DFT results

With optB88-vdW//rev-vdW-DF2, we obtain for (CH3)3CNH2* → CH3C(CH2)(CH3)NH2* + H* on Ru(0001) precovered with 1.3 cod nm⁻² (1.59 nm² cell, cod: 1,5-cyclooctadiene) (remark: the same calculation in rev-vdW-DF2 missed its lab check on clean surfaces' barriers) an intrinsic activation energy of the surface step, from the adsorbed reactant of 0.91 eV.
Calculations on the surface reaction HCOOH_ads → HCOO_ads + H_ads on Mo(110) with 2.9 × 10¹⁴ cm⁻² of preadsorbed (CH3)3CN (1.75 nm² cell) with optB88-vdW//rev-vdW-DF2 (remark: the same calculation in rev-vdW-DF2 missed its lab check on clean surfaces' barriers) yield an intrinsic activation energy of the surface step, from the adsorbed reactant of 0.46 eV and an E_a,rev (from separately adsorbed products) of 1.91 eV.
Calculations on the surface reaction HCOOH_ads → HCOO_ads + H_ads on Ir(111) with 2.9 × 10¹⁴ cm⁻² of preadsorbed PF3 (1.03 nm² cell) with optB88-vdW//rev-vdW-DF2 (remark: the same calculation in rev-vdW-DF2 missed its lab check on clean surfaces' barriers) yield an intrinsic activation energy of the surface step, from the adsorbed reactant of 0.40 eV, an E_a,rev (from separately adsorbed products) of 0.97 eV and a transition-state destabilisation relative to the clean surface, both energies referenced to the gas (positive = less stable) of -0.04 eV.